First-principles data

Compound & System & Functional & Breaking Cl–H bond length [Å] & Mayer bond order of the breaking Cl–H bond & Distance between the Ir and Cl atoms of the bond being made [Å] & Mayer bond order of the incipient Ir···Cl bond & Distance between the Ir and H atoms of the bond being made [Å] & Mayer bond order of the incipient Ir···H bond \\
\hline
transition state of the gas-phase oxidative addition Ir(hfac)(CO)2 + HCl → IrH(hfac)Cl(CO)2 & singlet path; hfac: hexafluoroacetylacetonate & ωB97X-D3(BJ) & 1.63 & 0.43 & 2.56 & 0.49 & 1.66 & 0.54 \\